{"formula": "H-terminated Si(100)-(2×1) (one H per dimer atom)", "case": "C atom (in C2H6N; bonded to 3 H and N; one of 2 alike) of the adsorbed product of the step Si-H* + HfCp(NMe2)3 → Si-NMe2* + HfH(C5H5)(NMe2)2, coverage 0.85 per nm²", "xc": "HSE06 ΔSCF on r²SCAN+rVV10 geometries", "remark": "the product may have lower forms", "BE(C 1s) relative to E_vac of the surface prior to adsorption (single-line experimental calibration) [eV]": 290.13}
{"formula": "low-density a-InGaZnO4 (ρ = 4.75 g/cm³)", "case": "Zn atom (bonded to 4 O; 3.42 Å from the defect) at an O vacancy (charge 0; the missing O was bonded to 3 In and 1 Ga; nearest metals In at 1.6 Å, In at 2.2 Å, In at 2.5 Å, Ga at 2.6 Å and Zn at 3.4 Å)", "xc": "HSE06 on r²SCAN geometries", "remark": "such values missed their lab check; a learned potential made the glass; the sign means little, as η is near 1", "zinc-67 quadrupolar coupling C_Q [MHz]": 15.3}
{"formula": "Ru2Si2Y", "sg": "I4/mmm, tetragonal", "case": "(110) top surface, current along [1-11], single crystal with fully diffuse surfaces", "xc": "r²SCAN + a Boltzmann size-effect model", "remark": "not checked against measurements; its bulk resistivity comes from a calculation that missed its lab check", "electrical resistivity at T = 295 K for a square cross-section interconnect line with 5 nm width [uOhm cm]": 34.0, "electrical resistivity at T = 295 K for a square cross-section interconnect line with 10 nm width [uOhm cm]": 23.2, "electrical resistivity at T = 295 K for a square cross-section interconnect line with 20 nm width [uOhm cm]": 17.9}
{"formula": "gas-phase reaction Al(CH3CH(CH2)CH3)2(MeCp) → Al(CH3CH(CH2)CH3)2 + MeCp", "xc": "a collision-limit estimate on CCSD(T)//PBE0-D3(BJ) with Lindemann falloff", "remark": "not checked against measurements", "log k upper limit (base 10, k in s⁻¹) at 300 °C and 100 Pa N2": -9.9}
{"formula": "rhombohedral yttrium oxyfluoride", "case": "sulfur replacing oxygen", "xc": "G₀W₀@r²SCAN + r²SCAN relaxation energies", "remark": "a charge may not be stable; the carriers may be the host's own; the host's gap may be too narrow; the carriers probably lie mostly on the host's atoms; not converged with the cell's size; not checked against measurements", "E(2-/3-) - E_VBM [eV]": 7.21}
{"formula": "conversion of MoCl5(g) + 5/3 (CH3)3CNH2(g) to Mo(s) + 5/3 CH3C(CH2)CH3(g) + 5/6 N2(g) + 5 HCl(g)", "xc": "optB88-vdW//rev-vdW-DF2", "remark": "this method missed its lab check, putting depositions too far uphill", "ΔE_el for the reaction [eV]": 3.42, "free energy change of the reaction at 200 °C, 1 bar of each gas [eV]": -0.46, "free energy change of the reaction at 300 °C, 1 bar of each gas [eV]": -1.13, "free energy change of the reaction at 400 °C, 1 bar of each gas [eV]": -1.81}
{"formula": "first intermediate in the aqueous oxidation of the Ge-Si bond of Ge(SiH3)2(OH)-SiH3 (a cluster model of SiGe) by HO2⁻", "case": "3 further explicit waters, etchant at 1 mol/L, multistep oxidation; at this point: with the bond whole", "xc": "ωB97M-V/SMD//B3LYP-D4", "Wiberg bond index of the Ge–Si bond to the leaving group": 0.89, "net atomic charge of the germanium centre from intrinsic atomic orbitals [e]": 0.24, "q_IAO(leaving Si) [e]": 0.59}
{"formula": "reaction InCl3(g) + SiH2Cl2(g) → In(SiHCl2)Cl2(g) + HCl(g)", "xc": "ωB97X-D3(BJ)", "entropy change of the reaction at 298 K and 1 bar [J/(mol K)]": -2.5, "reaction zero-point energy change ΔE_ZPE [kJ/mol]": -5.4}